CaMgO2 (Pmmn), +1.6% biaxial strain in the (001) plane by r2SCAN → longest Ca bond length in the first coordination shell 2.393 Å, lattice strain perpendicular to the (001) planes -0.748 %
Ca2SnGeSe4 (P2/m), (001) plane strained biaxially by -2.25% by r2SCAN → longest Ca bond length in the first coordination shell 2.978 Å, lattice strain perpendicular to the (001) planes 1.933 %